First-principles data

- reaction Al(EtCp)(CH3)2* → Al(EtCp)(CH3)* + CH3* on Al-terminated NiAl(100): rev-vdW-DF2 (remark: this method missed its lab check) apparent activation energy relative to the gas-phase reactant -2.37 eV
- cubic BAs, interstitial zirconium diffusion, path: the lowest for long-range travel, charge 0: r2SCAN meta-GGA (remark: a doubtful electronic state; not checked against measurements) E_m(ΔV/V_0 = -1.5%, hydrostatic strain) 2.323 eV, E_m(ΔV/V_0 = +1.5%, hydrostatic strain) 2.108 eV, diffusion barrier with -2% equibiaxial strain applied in the (001) plane (most favourable orientation) 2.200 eV, diffusion barrier with +2% equibiaxial strain applied in the (001) plane (most favourable orientation) 1.817 eV
- layered hexagonal (held flat) GaN with Be on 8.33% of the cation sites and Si on 8.33% of the cation sites, stress-free, one quasi-random Ga40Be4Si4N48 cell: DFT (PBEsol) (remark: the same calculation in HSE06 missed its lab check) theoretical E_g (counting any defect levels) 1.55 eV
- α-PbO2 phase of TiO2 with 1 V substituting for Ti and 1 N for O per 16-formula-unit cell, stress-free, lowest-energy arrangement identified: HSE06 on r2SCAN+rVV10 geometries (remark: the same calculation in r2SCAN+rVV10 missed its lab check; these methods wrongly put other TiO2 phases below rutile; the α-PbO2-type cell's phonons weren't tested) energy relative to rutile -1.0 meV per formula unit
- Ta-site Ti in amorphous Ta39Al14N47, site-averaged: r2SCAN meta-GGA (remark: not checked against measurements; a learned potential made the glass) substitution energy relative to bulk Ti and bulk Ta -1.01 eV
- bare bixbyite Y2O3(111), surface O atom (bonded to H and 3 Y; 0.2 Å above the adsorbate-free surface's top heavy atom) beside reacted EtOH (split into C2H5O (on Y) and H (on O)), coverage 0.52 per nm²: r2SCAN on r2SCAN+rVV10 geometries (remark: other products may be lower) ground-state Bader charge of O -1.42 e, Q_Bader of O (final state, incl. core-hole charge) -0.85 e
- zinc-blende CdTe, iodine-vacancy pair (ITe–VCd), charge -1, atom: Cd with 3 Te at 2.81 to 2.82 Å and 1 I at 2.98 Å, 3.0 Å from the defect: PBEsol ΔSCF on r2SCAN geometries (remark: such values missed their lab check, which had only other elements) ΔBE(Cd 3d) vs. defect-free bulk 0.00 eV
- second transition state in the aqueous cleavage of the Sn-O bond of Sn(CH3)2(OH)-OSn(OH)2CH3 (a cluster model of a tin-oxo resist) by HF, 3 further explicit waters, etchant at 1 mol/L, a path on which the metal first binds the new group; at this point: 2 H transfers: B3LYP-D4/C-PCM Sn–O(leaving group) distance 2.062 angstrom, unsigned wavenumber of the imaginary mode 1275 cm-1
- O vacancy in the vicinity of the a-SiO2/a-La2O3 interface, 5.9 Å into the amorphous SiO2 from interface 1, total charge 0, reaction: Si-Si + H2 → Si-H + H-Si: r2SCAN meta-GGA (remark: one path at one site in one model; only H's modes are counted; not checked against measurements) zero-point energy correction to the forward activation energy, with hydrogen 0.066 eV, ΔE_ZPE‡ (forward, D) 0.047 eV, ZPE correction to the reverse activation energy (H) -0.105 eV, ΔE_ZPE,rev (D) -0.075 eV, zero-point energy correction to the reaction energy, with hydrogen 0.171 eV, zero-point energy contribution to ΔE of reaction, with deuterium 0.121 eV
- a-HfO2-coated a-In3GaZn2O8, N on O's site with added H (charge +5; spin moment 1 μB; 1.8 Å into the amorphous In3GaZn2O8 from the interface; nearest its centre are O at 1.7 Å, H at 1.8 Å and N at 1.8 Å) in a stack: PBEsol on HSE06 geometries (remark: atoms' shifts narrowly missed their lab check; one small model of the interface; includes a wider rearrangement of the stack; atoms move off their sites) defect-induced initial-state Zn 2p core-level shift for one atom 3.7 Å from the defect center 0.76 eV, defect-induced initial-state Zn 2p core-level shift for one atom 4.1 Å from the defect center 0.81 eV, defect-induced initial-state O 1s core-level shift for one atom 4.3 Å from the defect center 0.86 eV, defect-induced initial-state In 3d core-level shift for one atom 4.4 Å from the defect center 0.54 eV, defect-induced initial-state O 1s core-level shift for one atom 4.5 Å from the defect center 0.54 eV
- β-Si3N4(0001) surface with 6.0 F atoms and 6.0 NH groups per nm², etch step (*N)SiF3 + CH3F(g) → *N(CH3) + SiF4(g) (CH3F breaking the last Si-N back bond; once the site has reacted with 2 HF), 1.50 nm² slab model: r2SCAN+rVV10 (remark: this method missed its lab check on barriers) ΔE‡ relative to the adsorbed reactants 3.11 eV, transition-state energy relative to the separated reactants 2.67 eV, ΔE‡_rev (adsorbed products → TS) 3.78 eV, overall energy barrier (largest increase from any state to a subsequent one, including desorption) 3.11 eV
- reaction Ir(cod)Cp(g) + 67/2 H2O2(g) → Ir(s) + 12 CO2(g) + CO(g) + 42 H2O(g), cod: 1,5-cyclooctadiene: optB88-vdW//rev-vdW-DF2 (remark: this method missed its lab check, putting depositions too far uphill) ΔE_el for the reaction -102.98 eV, reaction free energy at 200 °C with each gas at 1 bar -117.32 eV, reaction free energy at 300 °C with each gas at 1 bar -120.15 eV, reaction free energy at 400 °C with each gas at 1 bar -122.90 eV
- O vacancy with added 2 H near the interface of SiO2 on the polar faces of 4H-SiC, depth 2.6 Å in a-SiO2 from interface 1, on Si-face 4H-SiC (0001): r2SCAN meta-GGA (remark: one site in one model; includes a wider rearrangement of the stack; its rebonding leaves an atom further out short of a bond; not checked against measurements) binding energy (positive if bound) relative to 2 separate atoms of interstitial H 4.1 Å into the amorphous SiO2 (Fermi level at the VBM of 4H-SiC) 1.27 eV
- Ge(100)-p(2×2) (clean, buckled dimers), C atom (bonded to H and 2 C) of intact adsorbed pyrrole, at a coverage of 0.78/nm²: HSE06 ΔSCF on r2SCAN+rVV10 geometries (remark: not checked against measurements; less sure, as electrons probably drifted into a level that the hole pulls down) core-level C 1s binding-energy shift (relative to C bonded to H and 2 C in gaseous pyrrole) -0.34 eV
- anatase-type TiO2 doped with 1 Ti-site Lu and 1 O-site F per 16 formula units, most stable configuration found, fully relaxed, Pm symmetry, ideal anatase axes, a ≤ b: DFT (PBEsol) (remark: not checked against measurements) cell parameter a 3.778 angstrom, unit-cell edge length b 3.793 angstrom, lattice constant c 9.717 angstrom, volume per f.u. 34.81 Å³, maximum deviation from 90° of the angles between lattice vectors 0.1 deg
- zinc-blende GeSi in F-43m, interstitial Pt, ordered model, neutral: DFT (PBEsol) (remark: from a small supercell, whose images affect the defect strongly; rough, as an atom is too loosely held to be harmonic) harmonic platinum–silicon stretch constant for the 3 closest silicon atoms 5.7 eV/Å², harmonic platinum–germanium stretch constant for the 3 closest germanium atoms 5.2 eV/Å²
- Re in P63/mmc, hexagonal, yttrium diffusion via vacancies, substitutional on the Re site, paired with V_Re: RPBE on r2SCAN geometries (remark: the same calculation in r2SCAN missed its lab check on differences between solutes; may not be converged with the cell's size) intrinsic diffusion activation energy (equilibrium vacancies) 3.83 eV, diffusion activation energy at constant vacancy concentration 0.70 eV
- Ag₁ on 3% biaxially strained (tensile) monolayer WSe2: transition-state theory on PBEsol with r2SCAN+rVV10's prefactor (remark: the same calculation in r2SCAN+rVV10 missed its lab check on barriers; only a scale, as the barrier is under 3 kT) surface-diffusion hop rate per path, lowest-barrier direction, 100 °C 7e+10 s⁻¹, surface-diffusion hop rate per path, lowest-barrier direction, 250 °C 1.4e+11 s⁻¹, surface-diffusion hop rate per path, lowest-barrier direction, 400 °C 2.1e+11 s⁻¹
- diffusion of the substitutional Ge–V_Ru complex along the [1-10]-axis Σ3 (112) symmetric tilt grain boundary of RuAl (CsCl type): RPBE (remark: not checked against measurements; the defect's lowest form includes an antisite, and might come apart) E_segr vs the same defect in bulk RuAl (<0 = bound) -1.00 eV
- amorphous multicomponent oxide with In, Ga and Zn cations in a mole ratio of 1:1:2, In atom (bonded to 6 O; to 5 O without the defect; 3.43 Å from the defect) at an O vacancy (charge +2; the missing O was bonded to 4 In; nearest metals In at 2.3 Å, In at 2.4 Å, In at 2.4 Å, Zn at 2.8 Å and In at 3.3 Å): LAK on r2SCAN geometries (remark: such values missed their lab check, which had only other elements; a learned potential made the glass; includes a lasting rearrangement of the glass; the sign means little, as η is near 1) ¹¹⁵In NMR quadrupolar coupling parameter C_Q 257 MHz
- InGaZnO4 in the amorphous state, O atom (neighbours In at 2.05 Å (which has 5 O), In at 2.10 Å (5 O), In at 2.15 Å (5 O)), sample 4, generated by quenching, no defect introduced, smeared by 1 eV, energy axis anchored to the peak position measured for ZnO: LAK with a full core hole on r2SCAN geometries (remark: such values missed their lab check; a learned potential made the glass) X-ray absorption onset E_onset at the O K edge (0.25 Mb criterion) 531.23 eV, normalized first moment of the O K-edge XAS spectrum over 528–548 eV 538.15 eV, location of the 1st of 5 maxima in the O K-edge absorption cross-section 532.8 eV, E_peak (O K-edge XAS, 2nd of 5 peaks) 535.8 eV, photon energy at the 3rd of 5 O K-edge absorption maxima 538.2 eV, oxygen K-edge absorption peak energy (4th of 5 peaks) 540.5 eV
- tantalum nitride Ta4N3 in I4/mmm, tetragonal, titanium interstitial defect (Ti_{i}), rock-salt (B1) derivative with ordered vacancies: r2SCAN meta-GGA (remark: not checked against measurements; the ideal crystal is unstable in this method) solution energy of Ti relative to bulk Ti 6.88 eV
- SiGe (F-43m) with a substitutional selenium concentration of 1.5×10²¹ cm⁻³ (6.25% of the silicon sublattice), ordered alloy, neutral dopants in a periodic supercell, undoped r2SCAN lattice parameters, -43m site symmetry, without SOC: HSE06 on r2SCAN geometries (remark: not checked against measurements; its carriers are neither clearly free nor bound; the conduction band edge is ill-defined) doping-induced shift of the lowest level of the split conduction band edge -0.459 eV, Bloch spectral weight of the lowest-lying level of the split CB edge 50 %, doping-induced energy shift of the second level from the bottom of the split CB edge manifold 0.152 eV, spectral weight of the second-lowest level of the split conduction band edge 45 %
- clean α-Al2O3(0001) surface, one impact of a neutral 25 eV Ar atom, incident along the normal, aimed at a point 0.1 Å from the highest Al atom, on a line that passes 0.10 Å from Al at the top and 1.61 Å from O 0.1 Å below the top, slab at 0 K: r2SCAN molecular dynamics (remark: one trajectory, not a mean) maximum depth d_max of Ar below the topmost host atom (negative above it) -1.13 angstrom, closest-approach distance r_min of the projectile to any aluminum atom 1.47 angstrom, closest-approach distance r_min of the projectile to any oxygen atom 2.15 angstrom, energy of the most energetic Al recoil in the target 17.88 eV, energy of the most energetic O recoil in the target 1.10 eV
- Hf(NH2)F4* dissociation into HfF4* and NH2* on the Hf/N-terminated HfN(100) surface: harmonic transition-state theory on RPBE//rev-vdW-DF2 log10 k_fwd (s⁻¹) at 200 °C -1.8, log10 k_fwd (s⁻¹) at 300 °C 0.8, log10 k_fwd (s⁻¹) at 400 °C 2.6, log₁₀(k_−1/s⁻¹), reverse step, per site with θ = 1 for each reacting adsorbate, T = 300 °C 9.9
- 2H-AlN, substitutional palladium on the aluminum site (PdAl), M_tot = 2 μ_B at q = +1, M_tot = 3 μ_B at q = 0: r2SCAN meta-GGA (remark: such values missed their lab check) 0 K emission peak width (FWHM) for capture of a CBM electron by the +1 charge state 0.46 eV
- amorphous Si2N2O with 1.7 NH2, 3.4 OH and 3.4 NH per nm², etch step (*NH)2(*O)Si(OH) + HF(g) → (*NH)2SiF(OH) + *OH (HF breaking the Si-O back bond), at the Si that starts bonded to O at 1.62, O at 1.66, N at 1.70 and N at 1.73 Å, whose 1.66 Å bond breaks, 1.18 nm² cell: rev-vdW-DF2//r2SCAN+rVV10 (remark: r2SCAN+rVV10 missed its lab check on barriers; a higher saddle may lie on the way; its edge-sharing tetrahedra may be unusually reactive; one patch of a glass that a learned potential made; one site of one small amorphous model; the product has a lower form; the surface is metastable, as it has a lower form) E_a,rev 1.32 eV
- the aqueous cleavage of the Si-O bond of Si(OH)3-OSO2OH (a cluster model of SiO2 in sulfuric acid) by H3PO4 with H3O⁺, 3 further explicit waters, etchant at 1 mol/L, its parts already together, associative path: PBE0-D3(BJ)/SMD//B3LYP-D4 (remark: this method missed its lab check) ΔG‡(25 °C, largest rise from reactants or any earlier minimum) 48.0 kJ/mol, log10 of the per-bond transition state theory rate in s⁻¹ at 25 °C with 1 M preformed etchant complex 4.4
- t-BaTiO3(001) (space group P4mm) between VN(001) electrodes in short circuit, 16 cation planes thick, ending in TiO2 below and BaO above, rock-salt VN strained to fit the film, abrupt single-domain model, polarized away from the top interface, planes counted from the interface that the polarization points away from: r2SCAN+rVV10 (remark: not checked against measurements) Fermi-level density of states of cation layer 7 0.0036 per eV per cation, Fermi-level density of states of cation layer 8 0.25 per eV per cation, Fermi-level density of states of cation layer 9 0.0031 per eV per cation, Fermi-level density of states of cation layer 10 0.25 per eV per cation, Fermi-level density of states of cation layer 11 0.0036 per eV per cation, Fermi-level density of states of cation layer 12 0.33 per eV per cation
- (0001) surface of LaF3, ligand transfer F* + Ga(CH3)3 → CH3* + GaF(CH3)2, which hands CH3 to a top La atom (originally bonded to 9 F), A = 1.33 nm² per surface cell: r2SCAN+rVV10 ZPE correction to E_a (from the adsorbed state) -0.02 eV, difference in zero-point vibrational energy between the transition state and the separated reactants 0.04 eV, ΔZPE of adsorption before reaction 0.06 eV
- amorphous multicomponent oxide with In, Ga and Zn cations in a mole ratio of 3:1:2, Zn atom (neighbours O at 1.95, 2.02, 2.03 and 2.04 Å; nearest metal Zn at 3.08 Å; 2.2 Å from the defect) at an O vacancy (charge +2; the missing O was bonded to 2 In and 1 Zn; nearest metals Zn at 2.2 Å, In at 2.6 Å, In at 2.6 Å, Zn at 2.9 Å and In at 3.1 Å): r2SCAN meta-GGA (remark: not checked against measurements; a learned potential made the glass; without the cell's charged background, about 0.2 eV higher per unit of positive charge; with the core hole its sign may differ) initial-state ΔBE(Zn 1s) vs. the Zn mean in the defect-free film 0.55 eV, initial-state Zn 1s core-level binding energy shift relative to the same atom in the defect-free structure 0.79 eV
- Y,Mo co-doped antipolar orthorhombic Pbca HfO2 with 12.5% Y and 6.25% Mo on the cation sites, 0 GPa, Hf26Y4Mo2O64 quasirandom supercell, single configuration: r2SCAN+rVV10 (remark: not checked against measurements) smallest of the three pseudocubic lattice parameters 5.027 angstrom, intermediate-length cell edge in the pseudocubic setting 5.077 angstrom, longest edge of the pseudocubic cell 5.246 angstrom